Computed values

1. RuIr [P4/mmm], (110) surface, 5.7 Å film: DFT (PBEsol) mean distance to the closest neighbouring atom 2.622 Å, film thickness measured between the outermost atomic centers 3.648 Å, shortest interatomic distance 2.616 Å
2. NiRu, film with its surfaces parallel to the (110) planes, parent-cubic {100} orientation, with a thickness of about 9 Å: DFT (PBE) work function Φ 4.84 eV
3. zinc-blende InSb, (110) surface, 13.8 Å thick film: DFT (PBEsol) ionization potential (IP) 4.53 eV [experiment: ionisation energy 4.77 eV (single crystal, (110) face, photoelectric threshold)]
4. Bi2Sb4Se3Te6 [C2/m], nanosheet, 1-layer: PBE+D3(BJ) ionization potential (IP) 5.07 eV
5. SnCdSb2 [R3m], point defect Bi_Sn, 1 in every 7 substituted: DFT (r2SCAN) density of states N(E) averaged over approximately EF ± 0.4 eV 0.217 states/eV per atom
6. GeBi2Te4 [R3m], nanosheet, 1-layer: r²SCAN+rVV10 heat of formation -0.14 eV per atom
7. GeSi2N4 [P2_1/m], point defect V_Si^0 (site 2 of 2), simulation box of 28 atoms: SCAN net spin magnetisation per cell 4 Bohr magnetons, largest on-site spin moment 0.721 Bohr magnetons
8. matlockite-type SrFBr [P4/nmm], point defect S_Br, 1 in every 8 substituted: RPBE calculated largest gap near EF 3.766 eV, calculated E_gap (HOMO-LUMO) 0.757 eV
9. Ge6SiC [P3m1], (11-20) surface, 3.8 Å thick film: DFT-LDA (remark: doubtful: it includes the strain energy of another functional's geometry) surface formation energy 0.75 J m⁻²
10. LiOH [P4/nmm], sheet, 1 layer: r²SCAN+D4 calculated band gap 4.72 eV
11. TiRu2Cu [P4/mmm], (110) surface, 6.5 Å film: PW91 work function Φ 4.77 eV
12. InGaSeTe [P3m1], sheet, 1 layer: HSE06@PBE (remark: doubtful) ionization potential (IP) 5.49 eV
13. BiSbSe3, nanosheet: DFT (r2SCAN) (remark: doubtful) ionization potential (IP) 5.87 eV
14. HfO2 [Pbca], (001) surface, 10.1 Å thick film: DFT (PBEsol) mean distance to the closest neighbouring atom 2.040 Å, film thickness measured between the outermost atomic centers 9.309 Å, shortest interatomic distance 1.953 Å
15. 1T-HfSe2 [P-3m1], sheet, 5 layers: DFT-LDA ionization potential (IP) 5.66 eV
16. VBiC2 [P3m1]: PBE+D3(BJ) a-axis length 3.464 Å, c 11.79 Å, mass per unit volume 7.695 g/cc, mean distance to the closest neighbouring atom 2.103 Å, average spacing between neighboring layers 11.79 Å
17. NbTi7N8 [C2/m], point defect V_Ti^0 (site 2 of 4), 32-atom supercell, elemental reference states: PET-MAD-S 1.6 (machine-learned potential) formation energy E_f 3.12 eV
18. PtAs [P6_3/mmc], point defect Ge_As, doped with 12.5% germanium: DFT (PBE) density of states N(E) averaged over approximately EF ± 0.4 eV 0.497 states/eV per atom
19. InGaScAlO6 [Cm]: DFT (PBE) average high-frequency dielectric constant 4.011, long-wavelength refractive index n∞ averaged over polarisation directions 2.003
20. PdRuGe2 [P2_1], (100) surface, 14.7 Å thick film: DFT (PBE) (remark: doubtful) work function Φ 4.36 eV
21. AgLi4Cl5 [I4/mmm], (100) surface, 5.6 Å thick film: DFT (PBE) surface formation energy 0.32 J m⁻²
22. AgCs3Cl4 [Pm-3m]: MACE-MPA-0 (machine-learned potential) heat of formation -1.55 eV per atom
23. B2NP [R3m], (11-20) surface, 4.3 Å thick film: DFT-LDA (remark: doubtful: it includes the strain energy of another functional's geometry) surface formation energy 1.30 J m⁻²
24. theta-CuAl2: DFT (PBE) a-axis length 6.057 Å, c 4.882 Å [experiment: a = 6.054, c = 4.864 Å (stable tetragonal)]
25. 1T-PtSSe, nanosheet, layer count 3: DFT (r2SCAN) (remark: doubtful) E_vac − E_CBM 4.48 eV
26. Pb6TeSe2S3 [C2/m]: DFT (PBEsol) (remark: doubtful: the gap is so narrow that the bands may be inverted) hole conductivity effective mass (directional harmonic mean) 0.100 m₀
27. Li2SbNbO6 [R-3]: DFT (PBEsol) calculated band gap 2.81 eV
28. In3Sb2P [I-4m2]: DFT (r2SCAN) elastic stiffness coefficient c44 29.47 GPa, maximum phonon frequency at Γ (simulation cell) 273.7 1/cm, VRH Poisson's ratio 0.289, calculated Vickers hardness (empirical relation) 3.616 GPa, polycrystalline P-wave velocity 3.872 km/s, shear sound speed (polycrystalline) 2.110 km/s
29. Cd4SSeTe2 [Pm], point defect V_Te^0 (site 1 of 2), 32-atom supercell, elemental reference states: PET-MAD-S 1.6 (machine-learned potential) formation energy E_f 2.04 eV
30. PbBi2La [P4/mmm]: DFT-LDA density of states N(E) averaged over approximately EF ± 0.4 eV 0.567 states/eV per atom, Hill-averaged shear modulus GH 15.76 GPa, E_Hill 43.44 GPa, maximum phonon frequency at Γ (simulation cell) 110.9 1/cm, VRH Poisson's ratio 0.378, polycrystalline P-wave velocity 2.735 km/s
31. IrTiO4 [P2_1/c], (010) surface, 4.8 Å thick film: DFT (PBEsol) density of states N(E) averaged over approximately EF ± 0.2 eV 0.656 states/eV per atom
32. ordered Al1.5Ga0.5O3 [R3], point defect Zn_Al (site 2 of 3), 1 in every 12 substituted: RPBE+D3 (remark: doubtful: it includes the strain energy of another functional's geometry) substitution energy E_sub 5.62 eV